amorphous oxide with a metal composition of In:Ga:Zn = 1:1:2, Zn atom (neighbours O at 1.86, 1.87 and 1.97 Å; nearest metal Ga at 2.89 Å; 2.34 Å from the defect) at an O vacancy (charge +1; the missing O was bonded to 2 Ga and 1 Zn; nearest metals Ga at 1.9 Å, Zn at 2.3 Å, Ga at 2.4 Å, Zn at 3.1 Å and Ga at 3.5 Å) by r2SCAN (remark: not checked against measurements; a learned potential made the glass; the isotropic part lacks core polarization; this form is never the stable one in HSE06) => isotropic HFCC of ⁶⁷Zn 37.5 MHz, ⁶⁷Zn hyperfine principal value (smallest in magnitude) 27.5 MHz, intermediate-magnitude principal value of the ⁶⁷Zn hyperfine tensor 35.2 MHz, ⁶⁷Zn HFC tensor principal value of greatest magnitude 49.8 MHz
ligand-exchange channel of the gas-phase Nb(CH3)3Cl2 + SiH3N(CH3)2 reaction leading to Nb(N(CH3)2)(CH3)2Cl2 + SiH3CH3 by transition-state theory with Eckart tunneling on PW6B95-D3(BJ)//ωB97X-D3(BJ) (remark: not checked against measurements) => log10 of the high-pressure-limit rate constant (cm³ molecule⁻¹ s⁻¹) at 100 °C -27.9, log10 of the high-pressure-limit rate constant (cm³ molecule⁻¹ s⁻¹) at 200 °C -25.6, log10 of the high-pressure-limit rate constant (cm³ molecule⁻¹ s⁻¹) at 300 °C -24.1, log10 of the high-pressure-limit rate constant (cm³ molecule⁻¹ s⁻¹) at 400 °C -23.0
reaction HCOOH* → HCO* + OH* on Rh(111) precovered with 1.3 hfac per nm², 1.57 nm² cell, hfac: hexafluoroacetylacetonate by rev-vdW-DF2 (remark: this method missed its lab check on clean surfaces' barriers; the barrier may be too high, as the path starts above the reactants' lowest state; any barrier to entering the layer is left out) => apparent activation barrier, referenced to the gas-phase reactant -0.31 eV
monoclinic HfO2 (P21/c), La on Hf's site next to interstitial Cu, net spin 0 μB at charge 0 and 1 μB at charge -1, in a metastable form at charge 0 by HSE06 (remark: one charge is never the lowest (negative U); such energies were too low in their lab check) => vertical photoionization energy for electron emission from charge state -1 1.82 eV
α-Ga2O3 (#167), Ca dopant on a Ga site by r²SCAN with HSE06 band edges + a polaron self-interaction correction (remark: such peaks were too low in GaN; this method missed its lab check on levels) => luminescence peak if a centre of charge 0 captures an electron radiatively 2.13 eV
indium gallium oxide (amorphous, 1 In per 5 Ga), Ga atom (bonded to 4 O at 1.79 to 1.92 Å), no defects, quench #5 by HSE06 on r²SCAN geometries (remark: such values missed their lab check; a learned potential made the glass) => ⁷¹Ga quadrupolar coupling constant C_Q 24.6 MHz
ZrN (#225), migration of the P interstitial, in its stable configuration P displaces N and occupies its site, at the highest-energy transition state for 3D diffusion, P coordinated by 2 N and 2 Zr by r2SCAN (remark: rough, from a coarse k-mesh) => trace of the relaxation volume tensor 22.3 Å3
2H-WS2, Mo dopant on a W site adjacent to a H interstitial defect, 2H phase, experimental lattice parameters, 0 charge state, Cs symmetry by RPBE => H–S bond length at the defect 1.421 angstrom
Si diffusion along the Σ13 (510)[001] symmetric tilt grain boundary in fcc Al by r2SCAN (remark: this method missed its lab check; may depend on the cell's width) => Si interstitial(cy) migration barrier along [001] 0.27 eV
atomic O adsorbed on Ir(211) precovered with 12.8 F per nm², 1.09 nm² cell by RPBE//rev-vdW-DF2 (remark: the same calculation in rev-vdW-DF2 missed its lab check on clean surfaces; the layer rearranges into a higher form than its reference, and a lower one may exist) => ΔE_form (ref. H2O(g) and H2(g)) 1.64 eV, ΔΔE_ads vs. clean surface (positive = weaker binding) 1.56 eV
surface reaction SiHCl3(ads) → SiCl3(ads) + H(ads) on CoSi(100) (Co/Si termination, Co precoverage 20.5 nm⁻²), 1.17 nm² surface supercell by RPBE//rev-vdW-DF2 (remark: the path may rise further; only an estimate, as no saddle converged; further bonds break past the saddle) => apparent activation barrier, referenced to the gas-phase reactant 1.19 eV
interstitial metal atom, Rh, in a-SiN:H with hydrogen concentration of 20 at.%, charge q = +1, average of all cells by r2SCAN (remark: the glass is a bond-switching model; a saddle is unconfirmed) => elastic strain energy of the glass network at the migration transition state 3.27 eV
the third transition state in the aqueous cleavage of the Ti-N bond of Ti(OOH)(OH)2-NHTi(OH)3 (a cluster model of titanium nitride in peroxide) by H2O2 (keeping its O-O bond), 3 further explicit waters, etchant at 1 mol/L, a path on which the metal first binds the new group; at this point: H transfer by ωB97M-V/SMD//B3LYP-D4 => Wiberg index of the scissile Ti–N bond to the leaving group 0.50, partial charge on the central Ti from IAO population analysis 1.42 e, IAO charge on the leaving N -0.90 e
α-cristobalite SiO2(101) with a single-silanol density of 4.9 nm⁻², loss peak (mostly the O-H stretch of weakly hydrogen-bonded OH bonded to Si; the higher in wavenumber of 2 such) in the infrared difference spectrum (after less before, reacting groups only, field normal to the surface, 20 cm-1 line width) of the step O-HfI3* + NH3 → O-HfI2(NH2)* + HI (earlier: HfI4 binds at O-H and loses I as HI), 1.6 nm² supercell by r²SCAN+rVV10 (remark: such values missed their lab check in r2SCAN+rVV10; the product may have lower forms) => ω_harm 3782 cm^-1
amorphous Si3N4 (NH2: 4.3 nm⁻², NH: 4.3 nm⁻²), F atom (in C4F5; bonded to C; F-C 1.37 Å; one of 3 alike) of reacted hexafluorobutadiene (split into C4F5 (on N) and F (on Si)), θ = 0.86 nm⁻² by r²SCAN ΔSCF on r²SCAN+rVV10 geometries (remark: not checked against measurements; one small patch, and a learned potential made the glass; the surface is metastable, as it has a lower form; other products may be lower; less sure, as electrons probably drifted into a level that the hole pulls down) => core-level F 1s binding-energy shift (relative to F bonded to C in gaseous C4F6, a weighted mean over 6 such atoms) -3.10 eV, final-state (screening) part of the F 1s shift (relative to F bonded to C in gaseous C4F6, a weighted mean over 6 such atoms) -1.38 eV
SiO2 on Si3N4, N atom (bonded to 1 H at 1.01 Å and 2 Si at 1.70 Å; 3.1 Å from the defect's centre; 4.2 Å into the amorphous Si3N4 from the interface) at a Si dangling bond (backed by three N) with added Br (charge 0; 2.6 Å into the amorphous Si3N4 from the interface) in a stack by r²SCAN ΔSCF on HSE06 geometries (remark: atoms' shifts narrowly missed their lab check; one small model of the interface) => N 1s core-level shift (CLS) referenced to the same atom in the defect-free cell -0.41 eV
Mo(211) surface carrying 16.5 adsorbed sulfur atoms per nm², with no termination before adsorption, removal of one surface atom as Mo(g), surface unit cell of 0.97 nm² by RPBE//r²SCAN+rVV10 (remark: not checked against measurements; a rebuilt layer, which a real surface needn't reach; an upper bound; r2SCAN+rVV10's magnetism here may be an artefact) => removal energy at the easiest site found, with any ligands taken from the surface 5.31 eV
Ag (#225), migration of the Cl interstitial, at the highest-energy saddle point for 3D diffusion, Cl coordinated by 4 Ag by r2SCAN => ħω of Cl (softer of two modes perpendicular to the path, fixed host) 35 meV, energy ħω of the higher of the two Cl modes transverse to the diffusion path (frozen lattice) 35 meV
3C-SiC (#216), Co interstitial defect, in the q = -1 charge state by PBEsol => Co self-force constant (same in all directions) 16.6 eV/Å²
amorphous LaAlO3, one Ne atom, at one cell's lowest site, centred 2.43 Å from the nearest atom of the undisturbed glass, closest contact Ne to O 2.57 Å by rev-vdW-DF2 on r²SCAN+rVV10 geometries (remark: not checked against measurements; a learned potential made the glass) => energy of solution from the gas phase (negative if energetically favourable) 0.55 eV
indium zinc oxide (amorphous, 5 In per 1 Zn), In atom (bonded to 4 O at 2.04 to 2.17 Å), no defects, quench #4 by HSE06 on r²SCAN geometries (remark: such values missed their lab check, which had only other elements; a learned potential made the glass) => indium-115 quadrupolar coupling C_Q -328 MHz
SiH3SiHSiH3 adsorbed on Si-terminated MnP-type RhSi(011) (axes b < a < c) precovered with 4.4 PF3 per nm², 1.58 nm² surface supercell by rev-vdW-DF2 (remark: this method missed its lab check on clean surfaces; an adsorbed state may be short-lived; an adsorbate has partly split) => ΔΔE_ads vs. clean surface (positive = weaker binding) 2.04 eV
reaction Ru(dmbd)(CO)3* → Ru(CH3C(CH2)C(CH2)CH2)(CO)3* + H* on Ru(10-15), dmbd: 2,3-dimethylbutadiene by optB88-vdW//rev-vdW-DF2 (remark: the same calculation in rev-vdW-DF2 missed its lab check; it probably has a faster way to split) => apparent activation barrier, referenced to the gas-phase reactant -4.12 eV
one W adatom on the Au(111) surface biaxially compressed by 3% by r²SCAN+rVV10 (remark: a lower site may have been missed) => dTS(ad–Au), shortest, lowest-barrier hop 2.63 angstrom, height above the topmost atom of the clean surface at the saddle point of the lowest-barrier hop 2.01 angstrom, net Bader charge at the saddle point of the lowest-energy hopping path 0.66 e, absolute Hirshfeld spin moment of the adatom at the saddle point of the easiest hop 3.74 μB